SrAg2SbAs(100) surface (P4/nmm), thickness t = 9.2 Å | PBEsol | E_surf: 0.68 J/m²
CsBr2 (C2/m) | PBEsol | formation energy from the elements: -1.40 eV/atom
WMoSn (I4/mmm) | PBEsol | DOS within ~0.4 eV of EF: 0.403 states/eV per atom
Ta4NbMo2 (Cmmm) | r2SCAN | calculated energy band gap: 0.00 eV
RbTaP2O8 (C2/m), neutral oxygen vacancy (site 1 of 3), 36-atom supercell, referenced to the pure elements | PBEsol | formation energy: 4.77 eV
Ba2IrO3 (Immm) | PBEsol | volume per atom: 16.9 Å^3/atom
V3C2(010) surface (Cmcm), thickness t = 18.6 Å | PBEsol | E_surf: 4.10 J/m²
Ti2HgCl4 (P-1), Se substituting for Cl (site 2 of 2), 1 in 16 | rVV10 (remark: doubtful) | net spin magnetization integrated over the cell: 0.944 μB | max. atomic spin moment ms: 0.381 μB